Calculated properties

amorphous In-Ga-Zn oxide (In:Ga:Zn = 1:3:6), O atom (neighbours Ga at 1.94 Å (which has 4 O), Zn at 1.96 Å (4 O), Zn at 1.97 Å (4 O), Zn at 2.01 Å (3 O); 2.57 Å from the defect) at an O vacancy (charge +2; the missing O was bonded to 4 Zn; nearest metals Zn at 2.4 Å, Zn at 2.8 Å, Zn at 3.0 Å, Zn at 3.1 Å and Ga at 3.6 Å), 1 eV broadening, energy scale calibrated to ZnO's measured peak by r2SCAN with a full core hole (remark: not checked against measurements; a learned potential made the glass; includes a lasting rearrangement of the glass) → peak cross-section of the O K-edge absorption (1st of 4 peaks) 1.09 Mb, peak cross-section of the O K-edge absorption (2nd of 4 peaks) 0.98 Mb, peak cross-section of the O K-edge absorption (3rd of 4 peaks) 0.97 Mb, peak cross-section of the O K-edge absorption (4th of 4 peaks) 0.46 Mb
amorphous In-Ga-Zn oxide (In:Ga:Zn = 3:2:1), O atom (neighbours Ga at 1.83 Å (which has 4 O), Zn at 2.13 Å (6 O), In at 2.23 Å (5 O), In at 2.29 Å (6 O)), defect-free, quenched sample 5, 1 eV broadening, energy scale calibrated to ZnO's measured peak by r2SCAN with half a core hole (remark: not checked against measurements; a learned potential made the glass) → peak cross-section of the O K-edge absorption (1st of 2 peaks) 1.05 Mb, peak cross-section of the O K-edge absorption (2nd of 2 peaks) 1.12 Mb
low-density amorphous InGaZnO₄ (5.24 g/cm³), O atom (of a hydroxyl; neighbours In at 2.17 Å (which has 6 O), In at 2.17 Å (6 O); H at 0.973 Å; 0.97 Å from the defect) at interstitial H (charge +1; as a hydroxyl; nearest metals In at 2.4 Å, In at 2.6 Å, Ga at 2.9 Å, Ga at 3.0 Å and Zn at 3.2 Å), 1 eV broadening, energy scale calibrated to ZnO's measured peak by LAK with a full core hole on r2SCAN geometries (remark: not checked against measurements; a learned potential made the glass) → peak cross-section of the O K-edge absorption (1st of 2 peaks) 1.69 Mb, peak cross-section of the O K-edge absorption (2nd of 2 peaks) 0.75 Mb
amorphous In-Ga-Zn oxide (In:Ga:Zn = 1:2:1), O atom (neighbours Ga at 1.85 Å (which has 4 O), Ga at 1.86 Å (4 O), Zn at 2.03 Å (4 O); 3.43 Å from the defect) at an O vacancy (charge 0; the missing O was bonded to 1 In, 1 Ga and 1 Zn; nearest metals In at 1.3 Å, Ga at 1.7 Å, Zn at 3.2 Å, In at 3.4 Å and Zn at 3.5 Å), 1 eV broadening, energy scale calibrated to ZnO's measured peak by r2SCAN with half a core hole (remark: not checked against measurements; a learned potential made the glass; includes a lasting rearrangement of the glass) → peak cross-section of the O K-edge absorption (1st of 2 peaks) 1.15 Mb, peak cross-section of the O K-edge absorption (2nd of 2 peaks) 1.04 Mb